First-principles data

With HSE06 hybrid DFT, we obtain for trigonal Zn2STe (space group P3m1, trigonal) (under uniaxial strain of +2% in the [11-20] direction) a mean lateral strain ε_lat of -0.551 %.
With GGA-PBEsol, we obtain for tetragonal SrMnGe (space group P4/nmm, tetragonal) (under uniaxial strain of +1% in the [001] direction) a mean lateral strain ε_lat of -0.160 %.
Calculations on geikielite (MgTiO3) (space group R-3) (-3.6% uniaxial strain along [1-100]) with r2SCAN meta-GGA yield a mean lateral strain ε_lat of 1.075 %.
Calculations on trigonal BaLaAu2Sn2 (space group P-3m1, trigonal) (under uniaxial strain of +1% in the [0001] direction) with r2SCAN meta-GGA yield a mean lateral strain ε_lat of -0.236 %.